Calculated properties

Compound, Case, Theory, Remark, Dissociation energy at 0 K [eV]
reaction SiOFBr⁺(g) → SiOF(g) + Br⁺(g), -, ωB97M-V//ωB97X-D3(BJ), not checked against measurements, 4.47
gas-phase dissociation SiMe(vinyl)⁻ → SiMe⁻ + C2H3, -, ωB97M-V//ωB97X-D3(BJ), not checked against measurements, 3.63
gas-phase dissociation InMe(iBu)⁻ → InMe + iBu⁻, -, ωB97M-V//ωB97X-D3(BJ), not checked against measurements, 2.22
reaction ReOF⁺(g) → ReO(g) + F⁺(g), -, ωB97M-V//ωB97X-D3(BJ), not checked against measurements; a ground state's spin is unsure; lacks the spin-orbit correction, 14.16
the gas-phase dissociation MoCl3Br2⁺ → MoCl2Br2 + Cl⁺, -, ωB97M-V//ωB97X-D3(BJ), not checked against measurements; a ground state's spin is unsure, 5.37
reaction SnH3I⁺(g) → SnH2I(g) + H⁺(g), -, ωB97M-V//ωB97X-D3(BJ), not checked against measurements, 7.44
the gas-phase dissociation SbO(OH)2⁺ (rearranged) → Sb(OH)2 + O⁺, -, ωB97M-V//ωB97X-D3(BJ), not checked against measurements, 7.84
gas-phase dissociation Ru(cod)(CO)2⁺ → Ru(cod)(CO)⁺ + CO, "cod: 1,5-cyclooctadiene", ωB97M-V//ωB97X-D3(BJ), not checked against measurements; far from the other functionals, 1.58
reaction WHCl⁺(g) → WCl⁺(g) + H(g), -, ωB97M-V//ωB97X-D3(BJ), not checked against measurements, 2.77
gas-phase dissociation ZrCpH⁻ → ZrCp + H⁻, -, ωB97M-V//ωB97X-D3(BJ), not checked against measurements; a ground state's spin is unsure, 2.94
gas-phase dissociation TiF4(OMe2)⁻ → TiF4⁻ + Me2O, -, ωB97M-V//ωB97X-D3(BJ), not checked against measurements, 0.25
the gas-phase dissociation BH(OtBu)⁻ → B(OtBu) + H⁻, -, ωB97M-V//ωB97X-D3(BJ), not checked against measurements, 1.50
loss of neutral O2CH from gas-phase In(O2CH)⁺ to give In⁺, -, ωB97M-V//ωB97X-D3(BJ), not checked against measurements, 1.18
the gas-phase dissociation InMe(AsH3)⁺ → InMe⁺ + AsH3, -, ωB97M-V//ωB97X-D3(BJ), not checked against measurements, 0.58
gas-phase dissociation BCl2(OSiMe3)⁺ → BCl(OSiMe3)⁺ + Cl, -, ωB97M-V//ωB97X-D3(BJ), not checked against measurements, 1.29
"anion dissociation (TiF4(CO)⁻ → TiF3(CO) + F⁻, gas phase)", -, ωB97M-V//ωB97X-D3(BJ), not checked against measurements, 3.77
"anion dissociation (SiF2Br⁻ → SiFBr + F⁻, gas phase)", -, ωB97M-V//ωB97X-D3(BJ), not checked against measurements, 3.97
reaction WOCl4⁺(g) → WOCl3(g) + Cl⁺(g), -, ωB97M-V//ωB97X-D3(BJ), not checked against measurements, 5.35
gas-phase dissociation IrMe(CO)2⁺ → IrMe(CO) + CO⁺, -, ωB97M-V//ωB97X-D3(BJ), not checked against measurements, 8.29
gas-phase dissociation TaMeCl3⁻ → TaCl3⁻ + CH3, -, ωB97M-V//ωB97X-D3(BJ), not checked against measurements; a ground state's spin is unsure, 2.99
the gas-phase dissociation AuCl(C2H4)⁺ → Au(C2H4)⁺ + Cl, -, ωB97M-V//ωB97X-D3(BJ), not checked against measurements, 1.52
the gas-phase dissociation CFClBr⁻ → CFBr⁻ + Cl, -, ωB97M-V//ωB97X-D3(BJ), not checked against measurements, 3.50
gas-phase dissociation SnMeI⁺ → SnI + CH3⁺, -, ωB97M-V//ωB97X-D3(BJ), not checked against measurements, 3.76
gas-phase dissociation MoCp(allyl)(CO)⁺ → MoCp(allyl)⁺ + CO, -, ωB97M-V//ωB97X-D3(BJ), not checked against measurements; a ground state's spin is unsure, 1.52
the gas-phase dissociation GaOCl⁻ → GaCl + O⁻, -, ωB97M-V//ωB97X-D3(BJ), not checked against measurements, 3.23
gas-phase dissociation GaCl3(SMe2)⁻ (in loosely held pieces) → GaCl2(SMe2) + Cl⁻, -, ωB97M-V//ωB97X-D3(BJ), not checked against measurements, 1.92
the gas-phase dissociation MoCp(CO)2⁺ → Mo(CO)2 + Cp⁺, -, ωB97M-V//ωB97X-D3(BJ), not checked against measurements; a ground state's spin is unsure, 6.02
gas-phase dissociation SbH2Et⁺ → SbHEt + H⁺, -, ωB97M-V//ωB97X-D3(BJ), not checked against measurements, 7.75
breakup of the loosely bound anionic complex CHClBr2⁻ into free Br⁻ and neutral CHClBr in vacuum, -, ωB97M-V//ωB97X-D3(BJ), not checked against measurements, 0.49
neutral loss of O from rearranged gaseous FeOCl2⁺ yielding the fragment ion FeCl2⁺, -, ωB97M-V//ωB97X-D3(BJ), "not checked against measurements; the double hybrid and the other functionals disagree; unsure, as CCSD(T) disagrees", 2.24
the gas-phase dissociation PCl2(OEt)⁺ → PCl2⁺ + OEt, -, ωB97M-V//ωB97X-D3(BJ), not checked against measurements; a structure keeps a stray imaginary mode, 3.01
the gas-phase dissociation HfCl(NMe2)3⁻ → HfCl(NMe2)2⁻ + NMe2, -, ωB97M-V//ωB97X-D3(BJ), not checked against measurements; the ion is at best metastable; a dipole-bound anion wouldn't show in this basis, 3.34